Computed values

compound; space group; method; unit cell dimension a [Å]; cell parameter along the c axis [Å]
AlAsGa2P2; I-4m2; PBEsol; 3.906; 16.55